DFT results

fcc copper, (001) surface, 14.5 Å slab
functional: DFT-PBEsol
remark: doubtful: it includes the strain energy of another functional's geometry
E_surf: 1.77 J/m2
experiment: Cu (Fm-3m): mean surface energy = 1.725 J/m² (crystal-vapor)

ScAg2 in I4/mmm, (001) surface, 17.9 Å film
functional: DFT-PBE
E_surf: 1.27 J/m2

ordered Sc0.5Ga0.5N in P3m1, (11-20) surface, 8.5 Å slab
functional: DFT (LDA)
remark: doubtful: it includes the strain energy of another functional's geometry
E_surf: 1.58 J/m2

V2Hf2CN3 in C2/m, (010) surface, 6.1 Å slab
functional: DFT-PBEsol
E_surf: 2.78 J/m2

Ga2Al3As3Sb2 in Cm, (010) surface, 6.3 Å film
functional: PET-OMAD-S (machine-learned potential)
E_surf: 0.64 J/m2

wurtzite-derived magnesium germanium nitride, (100) surface, 5.5 Å slab
functional: DFT-PBEsol
E_surf: 1.64 J/m2

ordered Ca0.5Sr0.5O2 in I422, (100) surface, 9.7 Å slab
functional: DFT-PBEsol
E_surf: 1.00 J/m2

FeCo in C2/m, (100) surface, 16.9 Å slab
functional: MACE-MPA-0 (machine-learned potential)
E_surf: 2.61 J/m2

AuPd in P2/m, (001) surface, 11.5 Å slab
functional: DFT-PBE
remark: doubtful: it includes the strain energy of another functional's geometry
E_surf: 1.13 J/m2

CoVSi in Pnma, (010) surface, 5.3 Å slab
functional: PET-OMat-S (machine-learned potential)
E_surf: 2.81 J/m2

TaSiAs in P4/nmm, (100) surface, 7.0 Å slab
functional: PET-OMat-S (machine-learned potential)
E_surf: 1.93 J/m2

ordered TaAs0.5P0.5 in Imm2, (100) surface, 8.4 Å slab
functional: DFT-PBEsol
E_surf: 2.74 J/m2

LaYO3 (lanthanum yttriate) in P3m1, (11-20) surface, 7.6 Å slab
functional: PET-OMat-S (machine-learned potential)
E_surf: 0.98 J/m2

RuO2 in P42/mnm, (001) surface, 10.8 Å film
functional: DFT-PBEsol
E_surf: 1.97 J/m2

Ga2Li3 in R-3m, (0001) surface, 4.6 Å slab
functional: DFT-PBE
E_surf: 0.66 J/m2

Co2MoB4 in Immm, (001) surface, 18.5 Å slab
functional: DFT-PBEsol
E_surf: 2.65 J/m2